Computed values

Compound  Space group  System  Method  Bond length Li-C (at the defect, 64-site cell, one k-point) [Å]  Mean distance from C to 4 Ga neighbours (for the defect's C, 64-site cell, one k-point) [Å]
zinc-blende GaAs  F-43m  C on As's site next to interstitial Li, charge 0, C3v symmetry  RPBE at r2SCAN's lattice  2.249  2.091